compound, system, functional, remark, spin-up minus spin-down electron count in the atom's Voronoi cell [electrons]
diamond cubic Si, "Mn substitutional, charge 0, spin 3/2, about C3v symmetry, nucleus: Si with 4 Si at 2.33 to 2.36 Å, 3.96 Å from the atom with the most spin, mean of 3 alike", PBEsol on HSE06 geometries, may be spin-contaminated, 0.018